With optB88-vdW//rev-vdW-DF2, we obtain for c-C5(ads) → CCCCC(ads) on Mo(321) (ring-C5: a ring of bare carbon atoms) (remark: not checked against measurements) a ΔE_rxn (species adsorbed separately) of -1.90 eV.